We ran PBEsol ΔSCF on r2SCAN+rVV10 geometries on an N atom (in C8H25MoN4; bonded to H, 2 C and Mo; donating an H bond to O) of reacted Mo(NMe2)4 (turned into C8H25MoN4 (with H from the slab, on O)) on amorphous Al2O3 with 7.2 OH per nm² (coverage 0.90 per nm²) (remark: its lab check passed, but had no case like this; one small patch, and a learned potential made the glass; the surface is metastable, as it has a lower form; other products may be lower) and found that its N 1s core-electron binding energy (CEBE) from the adsorbate-free substrate's vacuum level on a scale anchored to one measured line is 404.93 eV.